DFT results

SG4 run on Cd2Hg2S2SeTe (Pm) finished: lowest optical phonon at the zone centre (negative if imaginary) = 14.05 cm⁻¹
SevenNet-l3i5 (machine-learned potential) run on AsBiK4Na2 (P-6m2) finished: lowest optical phonon at the zone centre (negative if imaginary) = 37.28 cm⁻¹
PBEsol run on CuPt-type AlInP2, at 1.5 gigapascals finished: lowest optical phonon at the zone centre (negative if imaginary) = 72.48 cm⁻¹, mean lattice thermal conductivity at 300 K = 35.48 W/(m K), lattice thermal conductivity across the c axis at 300 K = 39.68 W/(m K), lattice thermal conductivity along the c axis at 300 K = 27.08 W/(m K), mean lattice thermal conductivity at 300 K with a single isotope of each element = 35.60 W/(m K)
PET-OMat-S (machine-learned potential) run on Co2LiSn (Fm-3m) finished: lowest optical phonon at the zone centre (negative if imaginary) = 177.3 cm⁻¹